Computed values

amorphous HfO2 with 6.7 OH per nm², reaction O-[C4H12NSi]* + Hf(OiPr)4 → O-Hf(OiPr)3* + [C4H12NSi]OiPr (Hf(OiPr)4 = tetraisopropoxohafnium) at a full inhibitor layer of bis(dimethylamino)dimethylsilane (bound by SiMe2(NMe2)2 + H* → SiC4H12N* + C2H7N; 1.7 per nm²), 1.19 nm² cell, gas at 10 Pa
functional: transition-state theory on r²SCAN+rVV10
remark: not checked against measurements; crowded by its periodic images; one patch of a glass that a learned potential made; with estimated vibrations
log10 of the net rate per site in s⁻¹, ignoring competing reactions (150 °C): -16.8
log10 of the net rate per site in s⁻¹, ignoring competing reactions (250 °C): -14.5
log10 of the net rate per site in s⁻¹, ignoring competing reactions (350 °C): -12.9

Ru (0001), bare, reaction HfCp(NMe2)3 → C11H22HfN3* + H* (by C-H scission; HfCp(NMe2)3 = (cyclopentadienyl)tris(dimethylamido)hafnium) at a full inhibitor layer of butyltrihydroxysilane (bound by Si(nBu)(OH)3 → SiC4H11O3* + ½ H2; 5.1 per nm²), less one molecule per cell,, lateral cell area 1.57 nm², under 10 Pa of gas
functional: transition-state theory on rev-vdW-DF2//r²SCAN+rVV10
remark: not checked against measurements; a higher saddle may lie on the way; a product has no bond to the surface, and might desorb; an unconfirmed saddle; assumes that the H is carried off; the reference layer relaxed to a lower form; with estimated vibrations
log10 of the net rate per site in s⁻¹, ignoring competing reactions (150 °C): -34.2
log10 of the net rate per site in s⁻¹, ignoring competing reactions (250 °C): -29.0
log10 of the net rate per site in s⁻¹, ignoring competing reactions (350 °C): -25.4

bare TiN(100) slab, reaction RuCpEt(CO)2 → Ru(C5H5)Et(CO)* + CO* (RuCpEt(CO)2 = dicarbonyl(cyclopentadienyl)(ethyl)ruthenium) at a full inhibitor layer of acetic acid (bound by AcOH → C2H3O2* + ½ H2; 5.6 per nm²), less one molecule per cell,, lateral cell area 1.78 nm², under 10 Pa of gas
functional: transition-state theory on r²SCAN+rVV10
remark: not checked against measurements; the product can fall back, so it assumes a further step that takes 1 s; with estimated vibrations
log10 of the net rate per site in s⁻¹, ignoring competing reactions (150 °C): -23.5
log10 of the net rate per site in s⁻¹, ignoring competing reactions (250 °C): -22.0
log10 of the net rate per site in s⁻¹, ignoring competing reactions (350 °C): -21.1